First-principles data

Crystal & Space group & System & Method & Remark & Result \\
\hline
MgCrH$_{6}$ & #148 & - & HSE06 & - & total magnetic moment per atom 0.30 μB per atom \\
LiAgPb$_{2}$Cl$_{6}$ & #146 & - & HSE06+BSE & - & ground-state direct-exciton binding energy 0.994 eV; lowest bright exciton energy 3.742 eV; refractive index at λ = 589 nm from the Bethe–Salpeter equation 2.158 \\
SrAl$_{2}$O$_{4}$ & #62 & using the CaAl$_{2}$O$_{4}$ cell parameters & r2SCAN+D3(BJ) & without LO-TO splitting & highest-frequency Γ mode without LO–TO splitting 831 cm^-1 \\
Co$_{3}$InAl$_{2}$ & #123 & - & LDA & - & V/N 12.0 Å³ per atom \\
LaGaSeS & #6 & - & PBEsol & - & frequency of the lowest Γ-point optical mode (negative values denote imaginary frequencies) 81.29 cm^-1; one-third of the trace of the high-frequency dielectric tensor 12.63; static refractive index n(0) averaged over directions 3.554 \\
InAl4N3As2 & R3m & - & PBEsol & - & frequency of the lowest Γ-point optical mode (negative values denote imaginary frequencies) 42.03 cm^-1 \\
dolomite-type SrMgC$_{2}$O$_{6}$ & - & -2% isotropic strain within the (0001) plane & r2SCAN & without LO-TO splitting & highest-frequency Γ mode without LO–TO splitting 1466 cm^-1 \\
SnGe$_{3}$O$_{6}$ & #146 & at 1.5 GPa & r2SCAN+rVV10 & - & length of lattice vector a 5.018 Å; c-axis length 18.75 Å; D$_{calc}$ 5.270 g/cm3; mean nearest-neighbour (NN) spacing 1.928 Å; smallest first-neighbour distance of germanium 1.898 Å; maximum first-shell Ge–neighbour separation r$_{max}$ 1.972 Å \\
MgSc2GeO6 & R3 & - & r2SCAN & - & conduction-band effective mass 0.97 m_e \\
ScZnNiIn & #216 & - & r2SCAN & without LO-TO splitting & highest-frequency Γ mode without LO–TO splitting 241 cm^-1 \\
HfZrSi2O8 & I-4 & +2.4% biaxial strain in the (001) plane & optPBE-vdW & - & strain energy 15.87 meV atom⁻¹; average in-plane stress (tensile positive) 10.50 GPa \\
Ti$_{3}$HfC$_{3}$N & #38 & - & WC & - & near-Fermi-level density of states (DOS, window half-width ≈ 0.2 eV) 0.235 states/eV per atom \\
LaScSb & #139 & - & HSE06 & doubtful: it includes the strain energy of another functional's geometry & ΔE$_{f}$ -1.04 eV/atom \\
Hf$_{3}$ZrNb$_{2}$N$_{6}$ & #187 & - & MACE-MPA-0 (machine-learned potential) & without LO-TO splitting & highest-frequency Γ mode without LO–TO splitting 613 cm^-1 \\
PbS & #11 & at 1.5 GPa & r2SCAN & - & maximum first-shell S–neighbour separation r$_{max}$ 3.221 Å; ΔV/V$_{0}$ -5.720 % \\
Mg2Y3Lu & P4/mmm & - & MACE-MPA-0 (machine-learned potential) & - & B$_{0}$ 36 GPa \\